First-principles data

Crystal & System & Functional & Remark & Conduction band minimum below the vacuum level [eV] \\
\hline
PtSSe & sheet, two layers, parallel, S over S & RPBE & doubtful & 4.13 \\
SnS₂ (tin disulfide) & free-standing 2D crystal, two layers, turned 180°, S over Sn & r²SCAN+rVV10 & - & 5.33 \\
Sc₂SeTe₂ & free-standing 2D crystal, two layers, turned 180°, Te over Se & HSE03 & doubtful & 4.67 \\
PbI₂ (lead iodide) & free-standing 2D crystal, two layers, parallel, I over I & HSE03 & - & 3.64 \\
Bi₂Te₂Se & free-standing 2D crystal & PBE+D3 & - & 4.47 \\
GeSSe & sheet & PBEsol+D3 & doubtful & 5.68 \\
BiSbTe₃ & free-standing 2D crystal & DFT (r2SCAN) & doubtful & 4.20 \\
MoSeTe & free-standing 2D crystal, two layers, parallel, Se over Te & revTPSS & doubtful & 3.44 \\
BiSbSeTe₂ & free-standing 2D crystal, two layers, parallel, Te over Se & PBE+D3(BJ) & doubtful & 4.45 \\
CdBr2 & sheet, two layers, parallel, Br over a deeper Br & HSEsol & - & 3.88 \\
MoS₂ (molybdenum disulfide) & free-standing 2D crystal, two layers, parallel, S over S & DFT (LDA) & - & 4.23 \\
BiSbS₃ & free-standing 2D crystal, two layers, turned 180°, S over Bi & DFT (LDA) & doubtful & 5.36 \\
Tl₂O (thallium(I) oxide) & free-standing 2D crystal & PBEsol+D3(BJ) & - & 4.30 \\
WSeTe & sheet, two layers, turned 180°, Te over Se & optB88-vdW & doubtful & 4.83 \\
WS₂ (tungsten disulfide) & free-standing 2D crystal, two layers, turned 180°, S over a hollow & DFT (PBEsol) & - & 3.92 \\
WSSe & free-standing 2D crystal, two layers, parallel, Se over W & PBE+D3(BJ) & doubtful & 4.73 \\